Calculated properties

Task: estimate the rev-vdW-DF2 result for ZrSi3C4 in Pmm2.
Answer: mass density 3.398 g cm⁻³, nearest-neighbor distance averaged over all atoms 1.755 Å, a 3.239 Å, lattice constant b 5.672 Å, c 5.947 Å and mean Zr-site bond distance (CN = 3) 2.068 Å

Q: What does PBE give for Mg$_{14}$SiAs in #38?
A: The mass density is 2.115 g cm⁻³, the nearest-neighbor distance averaged over all atoms is 3.013 Å, the a is 10.04 Å, the lattice constant b is 6.393 Å, the c is 10.84 Å and the mean As-site bond distance (CN = 12) is 3.091 Å.

Q: What does PBE give for Sr$_4$N$_2$O in #139?
A: The mass density is 4.253 g cm⁻³, the nearest-neighbor distance averaged over all atoms is 2.410 Å, the a is 4.718 Å, the c is 13.84 Å and the mean N-site bond distance (CN = 9) is 3.123 Å.

Q: What does r2SCAN give for Nb6CoCu in Pm-3 (-1.6% uniaxial strain along [001])?
A: The mass density is 8.711 g cm⁻³, the nearest-neighbor distance averaged over all atoms is 2.574 Å, the shortest center-to-vertex distance in the Nb coordination polyhedron is 2.466 Å, the longest Nb–X distance (X = first-shell neighbor) is 3.110 Å and the average Poisson strain is 0.363 %.

Q: What does PBEsol give for ZrTaNb$_5$N$_7$ in #8?
A: The mass density is 9.249 g cm⁻³, the nearest-neighbor distance averaged over all atoms is 2.164 Å, the a is 13.56 Å, the lattice constant b is 3.106 Å, the c is 7.690 Å and the cell angle beta (conventional cell) is 112.2 degrees.

Task: estimate the PBE result for Hf3CoNi2P3 in Amm2.
Answer: mass density 10.57 g cm⁻³, nearest-neighbor distance averaged over all atoms 2.428 Å, a 3.716 Å, lattice constant b 10.96 Å, c 6.206 Å and mean Hf-site bond distance (CN = 11) 2.768 Å

Q: What does PBE give for GaYO3 in R-3c?
A: The mass density is 6.055 g cm⁻³, the nearest-neighbor distance averaged over all atoms is 2.037 Å, the a is 5.486 Å, the c is 13.05 Å and the mean Y-site bond distance (CN = 3) is 2.217 Å.

Task: estimate the r2SCAN result for KScZr2O6 in P4/mmm.
Answer: mass density 4.462 g cm⁻³, nearest-neighbor distance averaged over all atoms 2.184 Å, a 4.054 Å, c 8.209 Å and mean Zr-site bond distance (CN = 6) 2.058 Å

Task: estimate the PBEsol result for RuCoAl$_2$ in #141.
Answer: mass density 7.220 g cm⁻³, nearest-neighbor distance averaged over all atoms 2.486 Å, a 5.825 Å and c 11.60 Å

Q: What does PBEsol give for TaSbO$_5$ in #10?
A: The mass density is 7.399 g cm⁻³, the nearest-neighbor distance averaged over all atoms is 1.948 Å, the a is 6.258 Å, the lattice constant b is 3.778 Å, the c is 7.277 Å and the cell angle beta (conventional cell) is 93.08 degrees.

Task: estimate the PBEsol result for NbTi$_3$O$_8$ in #65.
Answer: mass density 4.710 g cm⁻³, nearest-neighbor distance averaged over all atoms 1.964 Å, a 6.557 Å, lattice constant b 6.609 Å, c 5.930 Å and mean Ti-site bond distance (CN = 6) 1.974 Å

Q: What does PBE give for EuSnNP in #156?
A: The mass density is 5.630 g cm⁻³, the nearest-neighbor distance averaged over all atoms is 2.396 Å, the a is 3.915 Å, the c is 7.015 Å and the average distance from the P site to its first coordination shell is 2.486 Å.

Task: estimate the PBE result for CdZn5S6 in P3m1.
Answer: mass density 4.145 g cm⁻³, nearest-neighbor distance averaged over all atoms 2.371 Å, a 3.894 Å, c 19.28 Å and mean S-site bond distance (CN = 4) 2.395 Å

Task: estimate the PBE+D3(BJ) result for PbMgSe2 in P-6m2.
Answer: mass density 4.949 g cm⁻³, nearest-neighbor distance averaged over all atoms 2.649 Å, a 4.243 Å, c 16.76 Å and mean Mg-site bond distance (CN = 3) 2.487 Å

Task: estimate the rVV10 result for AlB$_2$Sb$_3$ in #38.
Answer: mass density 4.302 g cm⁻³, nearest-neighbor distance averaged over all atoms 2.234 Å, a 7.720 Å, lattice constant b 3.926 Å, c 21.08 Å and average distance from the Sb site to its first coordination shell 2.201 Å

Q: What does LDA give for RhCo in #74 (remark: doubtful)?
A: The mass density is 11.60 g cm⁻³, the nearest-neighbor distance averaged over all atoms is 2.521 Å, the a is 5.095 Å, the lattice constant b is 7.218 Å and the c is 5.042 Å.